| compound | space group | theory | bulk modulus [GPa] |
|---|---|---|---|
| monoclinic Bi1 Cl4 Sb3 Se4 | Cm | rVV10 | 23 |
| hexagonal Co5 Ni1 | P-62m | PET-OMat-S (machine-learned potential) | 154 |
| TaAu4 | I4/m | PBEsol | 198 |
| rhombohedral Ag6 Pt7 | R-3m | PBEsol | 178 |
| RbNbI2Cl4 | P-1 | r2SCAN | 9 |
| tetragonal Ag3 Cu1 | P4/nmm | EAM (force field) | 114 |
| tetragonal Mo1 Zr5 | P4/mmm | MACE-MPA-0 (machine-learned potential) | 99 |
| tetragonal Cu2 I4 Mg1 | I-42m | HSE06 | 20 |
| orthorhombic K2 Pd1 Te2 | Cmc2_1 | PBEsol | 23 |
| Re2WNi12 | I4/m | PBEsol | 272 |
| MgPt4Zn2Ge | P4/mmm | PET-OMat-S (machine-learned potential) | 153 |
| RbSc5Te7Se | Cm | PET-OMat-S (machine-learned potential) | 30 |
| trigonal Ag1 Cl6 K2 V1 | P-3m1 | PBEsol | 13 |
| triclinic As1 Cd1 I1 Mg3 Se2 | P1 | PET-OMat-S (machine-learned potential) | 35 |
| orthorhombic In2 Sr1 Y3 | Pmc2_1 | PBEsol | 45 |
| triclinic F1 In1 O3 Se1 | P-1 | SevenNet-l3i5 (machine-learned potential) | 33 |